First-principles data

A neutral Ge interstitial in Sn4Ge5Si7 [Cm] (32-atom cell) was studied in DFT (LDA), where its mean density of states in a window of roughly ±0.4 eV centred on E_F equals 0.233 states/eV per atom.